DFT results

| compound | space group | theory | result |
|---|---|---|---|
| Ti2MoNi9 | P4/mmm, tetragonal | r2SCAN | avg. Bader vol. (Ti) 8.8 Å3; avg. Bader vol. (Mo) 13.2 Å3; avg. Bader vol. (Ni) 11.9 Å3 |
| Ca3AgSn3Bi2 | P-62m | r2SCAN+rVV10 | avg. Bader vol. (Ca) 15.7 Å3; avg. Bader vol. (Ag) 23.3 Å3; avg. Bader vol. (Sn) 32.6 Å3; avg. Bader vol. (Bi) 42.5 Å3 |
| BaGdB12 | P4/mmm | r2SCAN | avg. Bader vol. (Ba) 21.3 Å3; avg. Bader vol. (Gd) 17.1 Å3; avg. Bader vol. (B) 9.0 Å3 |
| MgNi3As2 | C2/m, monoclinic | r2SCAN | avg. Bader vol. (Mg) 6.0 Å3; avg. Bader vol. (Ni) 12.9 Å3; avg. Bader vol. (As) 19.5 Å3 |
| Ti4SbN2S | P-6m2, hexagonal | r2SCAN | avg. Bader vol. (Ti) 9.3 Å3; avg. Bader vol. (Sb) 25.5 Å3; avg. Bader vol. (N) 12.2 Å3; avg. Bader vol. (S) 19.4 Å3 |
| Sr3Ir2Sn4 | C2/m, monoclinic | r2SCAN | avg. Bader vol. (Sr) 20.3 Å3; avg. Bader vol. (Ir) 28.2 Å3; avg. Bader vol. (Sn) 32.0 Å3 |
| LiPtIn2 | Fm-3m, cubic | r2SCAN | avg. Bader vol. (Li) 3.5 Å3; avg. Bader vol. (Pt) 26.0 Å3; avg. Bader vol. (In) 20.3 Å3 |
| Ba2LaPd9 | R-3m | r2SCAN | avg. Bader vol. (Ba) 22.7 Å3; avg. Bader vol. (La) 21.7 Å3; avg. Bader vol. (Pd) 19.1 Å3 |
| Li2TmScSe4 | P2/m, monoclinic | r2SCAN | avg. Bader vol. (Li) 4.0 Å3; avg. Bader vol. (Tm) 14.7 Å3; avg. Bader vol. (Sc) 10.8 Å3; avg. Bader vol. (Se) 34.7 Å3 |
| clinopyroxene LiCrGe2O6 | P2_1/c, monoclinic | r2SCAN+U | avg. Bader vol. (Li) 3.2 Å3; avg. Bader vol. (Cr) 7.8 Å3; avg. Bader vol. (Ge) 7.5 Å3; avg. Bader vol. (O) 13.7 Å3 |
| W5RuPt4 | P4/mmm, tetragonal | r2SCAN | avg. Bader vol. (W) 13.8 Å3; avg. Bader vol. (Ru) 14.7 Å3; avg. Bader vol. (Pt) 17.0 Å3 |
| TbFe(CN)6·4H2O | Cmcm, orthorhombic | r2SCAN+rVV10 | avg. Bader vol. (Tb) 13.6 Å3; avg. Bader vol. (Fe) 7.7 Å3; avg. Bader vol. (C) 10.8 Å3; avg. Bader vol. (O) 19.1 Å3; avg. Bader vol. (N) 19.9 Å3; avg. Bader vol. (H) 2.1 Å3 |
| ordered CsSr0.5Ca0.5As | P-4m2, tetragonal | r2SCAN+rVV10 | avg. Bader vol. (Cs) 43.1 Å3; avg. Bader vol. (Sr) 21.2 Å3; avg. Bader vol. (Ca) 16.7 Å3; avg. Bader vol. (As) 52.9 Å3 |
| BaCaPtO3 | C2/m, monoclinic | r2SCAN | avg. Bader vol. (Ba) 22.6 Å3; avg. Bader vol. (Ca) 12.0 Å3; avg. Bader vol. (Pt) 17.9 Å3; avg. Bader vol. (O) 13.4 Å3 |
| Gd2MoO6 | I4_1/acd, tetragonal | r2SCAN | avg. Bader vol. (Gd) 14.4 Å3; avg. Bader vol. (Mo) 9.6 Å3; avg. Bader vol. (O) 13.6 Å3 |
| Na2Zn(SeO4)2·2H2O | P-1 | r2SCAN | avg. Bader vol. (Na) 8.6 Å3; avg. Bader vol. (Zn) 8.8 Å3; avg. Bader vol. (H) 1.5 Å3; avg. Bader vol. (Se) 8.2 Å3; avg. Bader vol. (O) 15.6 Å3 |
| LaZn2Ga2 | I4/mmm, tetragonal | r2SCAN | avg. Bader vol. (La) 22.9 Å3; avg. Bader vol. (Zn) 17.2 Å3; avg. Bader vol. (Ga) 20.1 Å3 |
| Ca2ZnAs2 | Ibam, orthorhombic | r2SCAN | avg. Bader vol. (Ca) 14.7 Å3; avg. Bader vol. (Zn) 14.2 Å3; avg. Bader vol. (As) 37.4 Å3 |
| Y7PdSe5 | Cmcm | r2SCAN+rVV10 | avg. Bader vol. (Y) 17.8 Å3; avg. Bader vol. (Pd) 40.4 Å3; avg. Bader vol. (Se) 31.0 Å3 |
| Y5MgAg6 | Immm, orthorhombic | r2SCAN | avg. Bader vol. (Y) 16.9 Å3; avg. Bader vol. (Mg) 7.9 Å3; avg. Bader vol. (Ag) 30.6 Å3 |
| Ca2PtCuN | P4/mmm, tetragonal | r2SCAN | avg. Bader vol. (Ca) 12.7 Å3; avg. Bader vol. (Pt) 33.2 Å3; avg. Bader vol. (Cu) 15.6 Å3; avg. Bader vol. (N) 14.0 Å3 |
| Y2NiPtC | P4/mmm, tetragonal | r2SCAN | avg. Bader vol. (Y) 14.5 Å3; avg. Bader vol. (Ni) 15.5 Å3; avg. Bader vol. (Pt) 30.5 Å3; avg. Bader vol. (C) 13.2 Å3 |
| YbZn13 | Fm-3c, cubic | r2SCAN | avg. Bader vol. (Yb) 18.6 Å3; avg. Bader vol. (Zn) 15.1 Å3 |
| HoZnAsO | P4/nmm, tetragonal | r2SCAN | avg. Bader vol. (Ho) 14.5 Å3; avg. Bader vol. (Zn) 13.5 Å3; avg. Bader vol. (As) 27.4 Å3; avg. Bader vol. (O) 12.4 Å3 |
| MgSb | Pbca | r2SCAN+rVV10 | avg. Bader vol. (Mg) 8.2 Å3; avg. Bader vol. (Sb) 48.3 Å3 |
| La2SbN | Pnma, orthorhombic | r2SCAN+rVV10 | avg. Bader vol. (La) 23.3 Å3; avg. Bader vol. (Sb) 45.5 Å3; avg. Bader vol. (N) 17.5 Å3 |
| CrSBr | Pmmn, orthorhombic | r2SCAN+rVV10 | avg. Bader vol. (Cr) 9.8 Å3; avg. Bader vol. (S) 23.0 Å3; avg. Bader vol. (Br) 33.9 Å3 |
| Pt2CuSn4 | R-3m | r2SCAN | avg. Bader vol. (Pt) 23.8 Å3; avg. Bader vol. (Cu) 14.4 Å3; avg. Bader vol. (Sn) 21.1 Å3 |
| Pt3Bi2Sb2 | P2_1/c, monoclinic | r2SCAN | avg. Bader vol. (Pt) 23.1 Å3; avg. Bader vol. (Bi) 25.3 Å3; avg. Bader vol. (Sb) 23.7 Å3 |
| TiNb2O7 | Cm, monoclinic | r2SCAN | avg. Bader vol. (Ti) 7.2 Å3; avg. Bader vol. (Nb) 9.3 Å3; avg. Bader vol. (O) 15.0 Å3 |
| BiIrO4 | C2/c, monoclinic | r2SCAN | avg. Bader vol. (Bi) 17.5 Å3; avg. Bader vol. (Ir) 11.3 Å3; avg. Bader vol. (O) 11.3 Å3 |
| LiCdInCl6 | P-31c, trigonal | r2SCAN | avg. Bader vol. (Li) 3.6 Å3; avg. Bader vol. (Cd) 16.3 Å3; avg. Bader vol. (In) 13.6 Å3; avg. Bader vol. (Cl) 28.8 Å3 |